Calculated properties

1. rhombohedral SrIrGaSn in R3m, No. 160: HSE calculated E_gap 0.00 eV
2. Sr2IBrF2 in P4mm: r2SCAN+rVV10 shifted to the HSE06 gap static index of refraction (electronic only) 1.83, electronic dielectric constant 3.33, optical constant n at 589 nm 1.86, long-wavelength birefringence 0.036, birefringence at a wavelength of 589 nm 0.039, Abbe number (ν_d) 36